compound, symmetry, system, method, remark, result
amorphous indium-gallium oxide (1:1 In:Ga), -, "Ga atom (bonded to 4 O; 3.76 Å from the defect) at an O vacancy holding one H (charge +1; as H on metal; the missing O was bonded to 2 In and 2 Ga; nearest metals In at 2.2 Å, Ga at 2.4 Å, Ga at 2.4 Å, In at 2.8 Å and Ga at 3.4 Å)", r2SCAN meta-GGA, "such values missed their lab check; a learned potential made the glass; the sign means little, as η is near 1", ⁷¹Ga quadrupole coupling constant (C_Q) 26.7 MHz; asymmetry parameter η of the electric field gradient tensor 0.91
monoclinic HfO2, P21/c, "interstitial Rh, net spin 1 μB at charge +2 and 0 μB at charge +1", HSE06 + one-dimensional multiphonon theory, "the host also self-traps holes; depends on where the coupling is taken; such values missed their lab check badly, and real capture can be far faster", "σp (direct multiphonon, 300 K, q = +1) 2.8e-22 cm²; σp (direct multiphonon, 150 K, q = +1) 7e-24 cm²; σp (direct multiphonon, 450 K, q = +1) 4e-21 cm²; direct multiphonon hole capture coefficient at 300 K for the defect in charge state +1 1.9e-15 cm³/s; Ea of the hole-capture cross-section σp(T) around 300 K (initial charge state q = +1) 0.16 eV"
hydrogenated amorphous SiC with 42 atomic percent hydrogen (simulated as Si40C44H60), -, "reaction Si-C + H2O → Si-OH + H-C of one molecule with one Si-C bond, at one 1.91 Å bond picked for a low product, with the attacked Si bonded to 1 H and 3 C, and the leaving C to 1 H and 3 Si at angles of 101°, 103° and 131° to the bond", transition-state theory on r2SCAN+rVV10, not checked against measurements; the glass is a bond-switching model; no tunnelling or back reaction, "log10 of the frequency factor in s⁻¹ at 900 °C, zero-point term included 12.4"
reaction BOI(g) + e⁻ → BO⁺(g) + I(g) + 2e⁻, -, -, B2GP-PLYP-D3(BJ)//ωB97X-D3(BJ), not checked against measurements, thermochemical threshold at 0 K 16.64 eV
GaAs, -, "Cu atom occupying a Ga lattice site (Cu(Ga)), charge -2, no free-carrier scattering, 1e20 defects/cm³", r2SCAN + T-matrix and Boltzmann transport, this method missed its lab check on dopants that give free carriers; the defect's scattering is probably a little low; the change in the bonds probably reaches beyond the atoms calculated, LTC at 300 K with the defect modelled solely by changes in interatomic force constants 34.3 W m⁻¹ K⁻¹
wurtzite ZnO, P63mc, "Ag on Zn's site next to S on O's site, charge -1, atom: S with 3 Zn at 2.22 to 2.23 Å and 1 Ag at 2.45 Å, part of the defect", r2SCAN meta-GGA, -, ground-state partial charge on sulfur from Bader analysis -0.95 e
OH* adlayer on ε-TaN(10-11) (N termination), -, 1.12 nm² cell, r2SCAN+rVV10//rev-vdW-DF2, "not checked against measurements; the surface itself rearranges; at best metastable in rev-vdW-DF2; a forced packing, past saturation", "average formation energy per adsorbate with respect to H2O and H2 gases, 14.3 adsorbates/nm² -1.03 eV"
beta-Si3N4, -, "vanadium atom occupying a Si lattice site, charge -1, 2 unpaired electrons", DFT (PBEsol), its small supercell probably lowers the symmetry, on-site spring constant k_min of vanadium in the most compliant direction 15.5 eV/Å²; middle eigenvalue of the on-site force-constant matrix of V 27.0 eV/Å²; maximum principal value of the onsite force-constant tensor Φii of the vanadium atom 29.1 eV/Å²
CH3C(C)O/Co(0001), -, -, rev-vdW-DF2, -, nearest surface Co distance from adsorbate C 1.87 angstrom; nearest surface Co distance from adsorbate O 1.95 angstrom; longest C–C bond in the adsorbed species 1.50 angstrom; d(C–H) in the adsorbate 1.10 angstrom; d(C–O) in the adsorbate 1.31 angstrom
"hydroxylated monoclinic ZrO2(-111), with 4.5 bridging OH per nm²", -, "surface Zr atom (bonded to 6 O, and to Cl of the adsorbate; 1.6 Å below the adsorbate-free surface's top heavy atom) beside intact adsorbed SiMe3Cl, coverage 0.75 per nm²", r2SCAN+rVV10, "at best metastable, as a reacted form is lower", shortest Zr-O bond distance 2.00 angstrom; maximum Zr–O bond length 2.32 angstrom; interatomic distance of the Zr-Cl bond (substrate to adsorbate) 3.04 angstrom
MoSi2, #139, "cleavage fracture on (112) planes, C11b structure, cut between atomic planes 0.67 Å apart, with Si outermost on both sides", r2SCAN meta-GGA, -, bonds cut per unit area of the cleavage plane 48.9 per nm²; longitudinal elastic constant normal to the plane 493 GPa
wurtzite BeO, #186, "As atom occupying an O lattice site (As(O)), charge -1", PBEsol (partly with r2SCAN force constants) + T-matrix, not checked against measurements; the defect's scattering is probably a little low; a weak resonance can come from the cell's size; the change in the bonds probably reaches beyond the atoms calculated, frequency of resonant phonon scattering 5.0 THz
cleavage of the B–O bond in the [BF(OH)2-OH]⁻ anion by aqueous HF, -, "3 further explicit waters, etchant at 1 mol/L, dissociative path", LC-ωPBE-D3(BJ)/SMD//B3LYP-D4, this method missed its lab check, "Gibbs energy of activation at 25 °C taken as the largest increase from the reactants or any preceding minimum 35.8 kJ mol⁻¹; log₁₀(k_TST/s⁻¹) per bond (25 °C, [etchant] = 1 M) 6.5"
the gas-phase oxidative addition Mo(CH2CHCH2)Cp(CO) + NH3 → MoH(CH2CHCH2)(NH2)Cp(CO), -, -, transition-state theory with Eckart tunneling on ωB97M-V//ωB97X-D3(BJ), this method missed its lab check on rates; may be far slower at low pressure, common logarithm of the limiting high-pressure reaction probability per collision at 100 °C -10.6; common logarithm of the limiting high-pressure reaction probability per collision at 200 °C -9.5; common logarithm of the limiting high-pressure reaction probability per collision at 300 °C -8.7; common logarithm of the limiting high-pressure reaction probability per collision at 400 °C -8.0
"hydroxylated α-Al2O3(0001), with 15.3 bridging OH per nm²", -, "band of the bend of OH bonded to two Al (the 2nd highest in wavenumber of 3 such; 2 modes per cell) at the reacting site before the step O-H* + SiMe3(NMe2) → O-SiMe3* + HNMe2, 1.4 nm² cell", r2SCAN+rVV10, "not checked against measurements; less sure, as it couples to atoms that were held", "integrated IR absorption intensity per cell, polarised along the surface normal 4.8 km/mol"
wet-etch step in which OH⁻(aq) breaks the Si-Si bond of Si(SiH3)(SnH3)(OH)-SiH3 (cluster model of SiGeSn), -, "3 further explicit waters, etchant at 1 mol/L, associative path", ωB97M-V/C-PCM//B3LYP-D4, "this method missed its lab check; in ωB97M-V/SMD it lies below a neighboring minimum, so is no barrier from that side", "G_rel of the second TS (Si–Si bond rupture, 25 °C, zero at the isolated reactants) 7.4 kJ mol⁻¹"
C at the coincidence interface of Mo(001) with TiN(001), -, "one solute atom per 0.79 nm², matched at 8:9 surface cells, rotated by 45°, TiN strained by -0.7% and -0.7%", r2SCAN meta-GGA, "this method missed its lab check; an idealized interface, with no sites tried inside the TiN", "Δ(2γ_int) per solute atom in the Rice-Wang model, solute on the TiN fracture surface (negative = embrittling) 2.89 eV; segregation-induced change in W_sep per unit area (solute staying on the TiN fracture surface) 0.58 J/m²"
"amorphous silicon nitride with 20 at.% incorporated H (SiN:H, simulated as Si44N62H26)", -, "reaction Si-N + H2 → Si-H + H-N of one molecule with one Si-N bond, at one 1.71 Å bond picked as typical, with the attacked Si bonded to 4 N, and the leaving N to 3 Si at angles of 117° and 126° to the bond", r2SCAN+rVV10, the glass is a bond-switching model, zero-point energy correction to the pre-reaction complex energy (relative to the free gas and the empty glass) 0.13 eV
wurtzite Al0.75Sc0.25N with Y on 8.33% of the cation sites, -, "(0001) film at +1% biaxial strain, one quasi-random Al32Sc12Y4N48 cell, single domain", r2SCAN meta-GGA, the same calculation in r2SCAN+rVV10 missed its lab check, "d33,eff of a clamped film along the film normal 12.40 pm/V"
Ta5Ge3B, P63/mcm, r2SCAN structure, PBEsol + Boltzmann transport with a constant mean free path, not checked against measurements, "orbital contribution to the transverse MR ratio (3-axis avg., B·λ = 100 T·nm) 4.4 %; orbital contribution to the transverse MR ratio (3-axis avg., B·λ = 1000 T·nm) 95 %; longitudinal orbital magnetoresistance Δρ/ρ at Bℓ = 100 T nm, averaged over three axes 2.2 %; longitudinal orbital magnetoresistance Δρ/ρ at Bℓ = 1000 T nm, averaged over three axes 30 %"
V2AlC, P63/mmc, "H migration by the interstitial mechanism, no tunneling, in the fastest direction, within the (001) plane, under 1 bar of H2, as if the solution stayed dilute and no compound formed", r2SCAN+rVV10 + harmonic transition-state theory on rescaled r2SCAN geometries and vibrations, not checked against measurements, log10 permeability in atoms/(m·s) at 100 °C 9.4; log10 permeability in atoms/(m·s) at 400 °C 13.7; log10 permeability in atoms/(m·s) at 800 °C 15.7
Al(CH3CH(CH2)CH3)2(Me-amd) adsorbed on Al/Ir-terminated IrAl(110), -, "Me-amd: N,N'-dimethylacetamidinate", r2SCAN+rVV10//rev-vdW-DF2, the same calculation in rev-vdW-DF2 missed its lab check, "adsorption energy E_ads (negative = bound) -2.68 eV; ΔE_form (ref. Al(s), CH4(g), NH3(g), H2(g)) 6.97 eV"
monoclinic Ga2O3, -, "Sc atom occupying a Ga lattice site (Sc(Ga)), on the 4i site with 6 O neighbours at a mean 2.00 Å, with the pure elements as reservoirs", rev-vdW-DF2 with HSE06 band edges, not checked against measurements, energy of defect formation with the Fermi level at the gap centre -4.03 eV; lowest-formation-energy charge state at midgap 0.00 e
Si(111) with every top Si atom bearing a single F, -, "etch step (*Si)2SiF2 + H(g) → (*Si)SiHF2 + *Si• (H• breaking the Si-Si back bond; once the site has reacted with 1 F2), 1.15 nm² cell", r2SCAN+rVV10, an adsorbed atom starts beneath the surface, "r(Si–H) for the newly formed bond, product 1.47 angstrom"